Simulation summary

nickel disilicide (space group No. 225), beryllium atom occupying a nickel lattice site (Be_Ni), 1 out of 8 by PBEsol -> density of states within about 0.4 eV of the Fermi level 0.286 states/eV per atom
BaTiNiP2 (space group No. 119), neutral nickel-on-titanium antisite (Ni_Ti), 25-atom simulation cell by r2SCAN (remark: doubtful: the moment doesn't fit the electron count, so bands are partly filled on this k-mesh) -> calculated gap between filled and empty levels 0.000 eV